DFT results

transition-state theory on HSE06-D3(BJ)//r2SCAN+rVV10 run on Si(001)-(2×1):H, reaction BCl3(g) + H* → BCl2* + HCl(g) (exchange with a surface group; the two bonds swap partners) at a surface Si atom, 2.36 nm² supercell (remark: not checked against measurements) finished: log₁₀ of the rate of crossing the barrier from the gas, per free site, in s⁻¹, at p = 1 Torr and T = 400 °C = -6.2, log₁₀ of the rate of crossing the barrier from the gas, per free site, in s⁻¹, at p = 1 Torr and T = 600 °C = -4.2, log₁₀ of the rate of crossing the barrier from the gas, per free site, in s⁻¹, at p = 1 Torr and T = 800 °C = -2.9, log₁₀ of the rate of crossing the barrier from the gas, per free site, in s⁻¹, at p = 1 Torr and T = 1000 °C = -2.0, log10 of the rate constant in s⁻¹ from the adsorbed state at 400 °C = 1.9, log10 of the rate constant in s⁻¹ from the adsorbed state at 600 °C = 4.3
transition-state theory on RPBE//r2SCAN+rVV10 run on clean Si(001)-2×1, with one P atom in the nearest like top site that isn't bonded to the site, reaction GeH4(g) → GeH3* + H* (dissociative adsorption) at the two atoms of one dimer (bare Si and bare Si), 2.36 nm² cell (remark: r2SCAN+rVV10 missed its lab check on barriers) finished: log₁₀ of the rate of crossing the barrier from the gas, per free site, in s⁻¹, at p = 1 Torr and T = 400 °C = -0.2, log₁₀ of the rate of crossing the barrier from the gas, per free site, in s⁻¹, at p = 1 Torr and T = 600 °C = 0.6, log₁₀ of the rate of crossing the barrier from the gas, per free site, in s⁻¹, at p = 1 Torr and T = 800 °C = 1.1, log₁₀ of the rate of crossing the barrier from the gas, per free site, in s⁻¹, at p = 1 Torr and T = 1000 °C = 1.5
transition-state theory on HSE06-D3(BJ)//r2SCAN+rVV10 run on otherwise H-covered Si0.25Ge0.75(001)-2×1, reaction SiH2Cl2(g) → SiH2Cl* + Cl* (dissociative adsorption) at the two atoms of one dimer (bare Si and bare Si), 2.51 nm² cell (remark: r2SCAN+rVV10 missed its lab check on barriers; one random arrangement of the alloy) finished: log₁₀ of the rate of crossing the barrier from the gas, per free site, in s⁻¹, at p = 1 Torr and T = 300 °C = 4.6, log₁₀ of the rate of crossing the barrier from the gas, per free site, in s⁻¹, at p = 1 Torr and T = 400 °C = 4.2, log₁₀ of the rate of crossing the barrier from the gas, per free site, in s⁻¹, at p = 1 Torr and T = 500 °C = 3.8, log10 of the rate constant in s⁻¹ from the adsorbed state at 300 °C = 10.7, log10 of the rate constant in s⁻¹ from the adsorbed state at 400 °C = 10.8, log10 of the rate constant in s⁻¹ from the adsorbed state at 500 °C = 10.9
transition-state theory on RPBE//r2SCAN+rVV10 run on Ge(110) surface with all other surface sites capped by H, reaction Si2H6(g) → SiH3* + SiH3* (dissociative adsorption) at two bonded surface atoms (bare Ge and bare Ge), 1.36 nm² supercell (remark: r2SCAN+rVV10 missed its lab check on barriers) finished: log₁₀ of the rate of crossing the barrier from the gas, per free site, in s⁻¹, at p = 1 Torr and T = 300 °C = -9.7, log₁₀ of the rate of crossing the barrier from the gas, per free site, in s⁻¹, at p = 1 Torr and T = 400 °C = -8.1, log₁₀ of the rate of crossing the barrier from the gas, per free site, in s⁻¹, at p = 1 Torr and T = 500 °C = -6.8
transition-state theory on rev-vdW-DF2//r2SCAN+rVV10 run on clean silicon (001) surface with a 2×1 reconstruction, reaction BH3(g) → BH2* + H* (dissociative adsorption) at neighbouring atoms of two dimers in one row (bare Ge and bare Ge), 2.36 nm² supercell (remark: r2SCAN+rVV10 missed its lab check on barriers; a higher saddle may lie on the way) finished: log₁₀ of the rate of crossing the barrier from the gas, per free site, in s⁻¹, at p = 1 Torr and T = 1000 °C = 4.8, log10 of the rate constant in s⁻¹ from the adsorbed state at 400 °C = 5.9, log10 of the rate constant in s⁻¹ from the adsorbed state at 600 °C = 7.6, log10 of the rate constant in s⁻¹ from the adsorbed state at 800 °C = 8.7, log10 of the rate constant in s⁻¹ from the adsorbed state at 1000 °C = 9.4
transition-state theory on HSE06-D3(BJ)//r2SCAN+rVV10 run on hydroxylated α-cristobalite SiO2(101) with 4.9 single silanols per nm², reaction O-H* + GaMe3 → O-GaMe2* + CH4 (first ligand exchange), 1.63 nm² supercell (remark: r2SCAN+rVV10 missed its lab check on barriers) finished: log₁₀ of the rate of crossing the barrier from the gas, per free site, in s⁻¹, at p = 1 Torr and T = 100 °C = 1.4, log₁₀ of the rate of crossing the barrier from the gas, per free site, in s⁻¹, at p = 1 Torr and T = 200 °C = 1.2, log₁₀ of the rate of crossing the barrier from the gas, per free site, in s⁻¹, at p = 1 Torr and T = 300 °C = 1.1, log₁₀ of the rate of crossing the barrier from the gas, per free site, in s⁻¹, at p = 1 Torr and T = 400 °C = 1.1, log10 of the rate constant in s⁻¹ from the adsorbed state at 100 °C = 3.8, log10 of the rate constant in s⁻¹ from the adsorbed state at 200 °C = 5.8
transition-state theory on ωB97M-V//r2SCAN+rVV10 with a CCSD(T) cluster correction run on step-and-terrace 4H-SiC(000-1) surface, H-covered, with a step height of one bilayer, reaction SiH2(g) + H* → SiH3* (insertion in a surface bond) at a surface Si atom at a step's edge, 2.62 nm² supercell (remark: not checked against measurements; a structure isn't fully relaxed) finished: log₁₀ of the rate of crossing the barrier from the gas, per free site, in s⁻¹, at p = 1 Torr and T = 1100 °C = 4.6, log₁₀ of the rate of crossing the barrier from the gas, per free site, in s⁻¹, at p = 1 Torr and T = 1350 °C = 4.4, log₁₀ of the rate of crossing the barrier from the gas, per free site, in s⁻¹, at p = 1 Torr and T = 1600 °C = 4.2
transition-state theory on HSE06-D3(BJ)//r2SCAN+rVV10 run on surface-fluorinated monoclinic HfO2(-111) (F coverage: 18.3 atoms/nm²), etch step *HfF4 + HF(g) → *HfF4-F + H (on 1 O) (HF splitting its H-F bond), site with one Hf atom initially bonded to three O (1.96, 1.98, 2.22 Å) and four F (2.01, 2.05, 2.14, 2.34 Å), 1.31 nm² surface cell (remark: not checked against measurements; the surface is metastable, as it has a lower form) finished: log10 of the rate per vacant site in s⁻¹ for barrier crossing from the gas phase, 1 Torr and 250 °C = -4.5, log10 of the rate per vacant site in s⁻¹ for barrier crossing from the gas phase, 1 Torr and 600 °C = -1.8, log10 of the rate constant (s⁻¹) from the adsorbed state at 25 °C = -10.1, log10 of the rate constant (s⁻¹) from the adsorbed state at 250 °C = -0.3, log10 of the rate constant (s⁻¹) from the adsorbed state at 600 °C = 4.9
transition-state theory on rev-vdW-DF2//r2SCAN+rVV10 run on SnF4 (001), ligand transfer F* + SiCl4 → Cl* + SiFCl3, which hands Cl to a top Sn atom (originally bonded to 6 F), 1.65 nm² supercell (remark: r2SCAN+rVV10 missed its lab check on barriers) finished: log10 of the rate per vacant site in s⁻¹ for barrier crossing from the gas phase, 1 Torr and 150 °C = -8.8, log10 of the rate per vacant site in s⁻¹ for barrier crossing from the gas phase, 1 Torr and 250 °C = -7.0, log10 of the rate per vacant site in s⁻¹ for barrier crossing from the gas phase, 1 Torr and 350 °C = -5.8, log10 of the rate constant (s⁻¹) from the adsorbed state at 150 °C = 0.3, log10 of the rate constant (s⁻¹) from the adsorbed state at 250 °C = 2.4, log10 of the rate constant (s⁻¹) from the adsorbed state at 350 °C = 3.9
transition-state theory on r2SCAN+rVV10 run on fluorine-terminated bixbyite-type In2O3(111) with a F surface density of 3.4 nm⁻², ligand transfer F* + SiHCl(CH3)2 → Cl* + SiHF(CH3)2, which hands Cl to a top In atom (originally bonded to 3 O and 3 F), 1.78 nm² supercell (remark: this method missed its lab check on barriers) finished: log10 of the rate per vacant site in s⁻¹ for barrier crossing from the gas phase, 1 Torr and 150 °C = -3.9, log10 of the rate per vacant site in s⁻¹ for barrier crossing from the gas phase, 1 Torr and 250 °C = -3.0, log10 of the rate per vacant site in s⁻¹ for barrier crossing from the gas phase, 1 Torr and 350 °C = -2.4, log10 of the rate constant (s⁻¹) from the adsorbed state at 150 °C = 2.4, log10 of the rate constant (s⁻¹) from the adsorbed state at 250 °C = 4.3, log10 of the rate constant (s⁻¹) from the adsorbed state at 350 °C = 5.5
transition-state theory on rev-vdW-DF2//r2SCAN+rVV10 run on 2×2 Ga adatom structure of clean GaN(0001), reaction C3H8(g) → CH(CH3)2* + H* (dissociative adsorption; CH(CH3)2 goes to the Ga rest atom and H to the Ga adatom) at an adatom and the nearest rest atom (bare Ga and bare Ga), 1.05 nm² supercell (remark: r2SCAN+rVV10 missed its lab check on barriers) finished: log₁₀ of the rate of crossing the barrier from the gas, per free site, in s⁻¹, at p = 1 Torr and T = 700 °C = -4.0, log₁₀ of the rate of crossing the barrier from the gas, per free site, in s⁻¹, at p = 1 Torr and T = 900 °C = -2.9, log₁₀ of the rate of crossing the barrier from the gas, per free site, in s⁻¹, at p = 1 Torr and T = 1100 °C = -2.1, log10 of the rate constant in s⁻¹ from the adsorbed state at 700 °C = 5.2
transition-state theory on r2SCAN+rVV10 run on pristine Cu(111) surface, etch step SF6(g) → F (on 2 Cu) + F (on 3 Cu) + SF4 (on 1 Cu), where the SF4 is held only through its F, with no bond from its S to the surface (SF6 breaking its S-F bond), 0.88 nm² supercell (remark: not checked against measurements; a structure isn't fully relaxed) finished: log10 of the rate per vacant site in s⁻¹ for barrier crossing from the gas phase, 1 Torr and 25 °C = 0.8, log10 of the rate per vacant site in s⁻¹ for barrier crossing from the gas phase, 1 Torr and 250 °C = 2.3, log10 of the rate per vacant site in s⁻¹ for barrier crossing from the gas phase, 1 Torr and 600 °C = 3.4, log10 of the rate constant (s⁻¹) from the adsorbed state at 25 °C = 7.1, log10 of the rate constant (s⁻¹) from the adsorbed state at 250 °C = 10.1, log10 of the rate constant (s⁻¹) from the adsorbed state at 600 °C = 11.8
transition-state theory on r2SCAN+rVV10 run on clean silicon (001) surface with a 2×1 reconstruction, reaction PH3(g) → PH2* + H* (dissociative adsorption; PH2 goes to the Si atom and H to the Sb atom) at the two atoms of one dimer (bare Si and bare Sb), 2.36 nm² supercell (remark: this method missed its lab check on barriers) finished: log₁₀ of the rate of crossing the barrier from the gas, per free site, in s⁻¹, at p = 1 Torr and T = 400 °C = 0.6, log₁₀ of the rate of crossing the barrier from the gas, per free site, in s⁻¹, at p = 1 Torr and T = 600 °C = 1.1, log₁₀ of the rate of crossing the barrier from the gas, per free site, in s⁻¹, at p = 1 Torr and T = 800 °C = 1.4, log₁₀ of the rate of crossing the barrier from the gas, per free site, in s⁻¹, at p = 1 Torr and T = 1000 °C = 1.7
transition-state theory on r2SCAN+rVV10 run on pristine Nb(110) surface, etch step SF6(g) → 5 F (each on 3 Nb) + SF (on 3 Nb) (SF6 breaking its S-F bond), 1.23 nm² supercell (remark: not checked against measurements) finished: log10 of the rate per vacant site in s⁻¹ for barrier crossing from the gas phase, 1 Torr and 600 °C = 4.3
transition-state theory on ωB97M-V//r2SCAN+rVV10 run on amorphous AlF3, ligand transfer F* + SiCl4 → Cl* + SiFCl3, which hands Cl to a top Al atom (originally bonded to 5 F), 1.39 nm² cell (remark: r2SCAN+rVV10 missed its lab check on barriers; a higher saddle may lie on the way; one site of one small amorphous model; the barrier may be largely the molecule's release from another site) finished: log10 of the rate per vacant site in s⁻¹ for barrier crossing from the gas phase, 1 Torr and 150 °C = -4.8, log10 of the rate per vacant site in s⁻¹ for barrier crossing from the gas phase, 1 Torr and 250 °C = -3.8, log10 of the rate per vacant site in s⁻¹ for barrier crossing from the gas phase, 1 Torr and 350 °C = -3.1, log10 of the rate constant (s⁻¹) from the adsorbed state at 150 °C = -1.3, log10 of the rate constant (s⁻¹) from the adsorbed state at 250 °C = 1.1, log10 of the rate constant (s⁻¹) from the adsorbed state at 350 °C = 2.8
transition-state theory on ωB97M-V//r2SCAN+rVV10 run on NH2/NH-terminated β-Si3N4(0001) (6.0 NH2 nm⁻², 6.0 NH nm⁻²), reaction N-Hf(C5H5)(NMe2)2* + N2H4 → N-Hf(C5H5)(NMe2)(NHNH2)* + HNMe2 (co-reactant's ligand exchange; following N-H* + HfCp(NMe2)3 → N-Hf(C5H5)(NMe2)2* + HNMe2; the grafted Hf is bonded to one NH of the surface), 1.50 nm² supercell (remark: r2SCAN+rVV10 missed its lab check on barriers) finished: log₁₀ of the rate of crossing the barrier from the gas, per free site, in s⁻¹, at p = 1 Torr and T = 100 °C = -4.8, log₁₀ of the rate of crossing the barrier from the gas, per free site, in s⁻¹, at p = 1 Torr and T = 200 °C = -3.4, log₁₀ of the rate of crossing the barrier from the gas, per free site, in s⁻¹, at p = 1 Torr and T = 300 °C = -2.5, log₁₀ of the rate of crossing the barrier from the gas, per free site, in s⁻¹, at p = 1 Torr and T = 400 °C = -1.8, log10 of the rate constant in s⁻¹ from the adsorbed state at 100 °C = -0.2, log10 of the rate constant in s⁻¹ from the adsorbed state at 200 °C = 2.4